| Crystal | Case | Method | Bader charge of the reacting W atom at the transition state [e] | Bader charge of the reacting Hf atom at the transition state [e] | Bader charge of the reacting Cl atom at the transition state [e] |
|---|---|---|---|---|---|
| bare W(110) surface | reaction HfCl4 → HfCl3* + Cl* at a full inhibitor layer of pentanenitrile (bound by BuCN → C5H8N* + ½ H2; 2.7 per nm²), lateral cell area: 1.48 nm² | r²SCAN+rVV10 | 0.04 | 2.40 | -0.68 |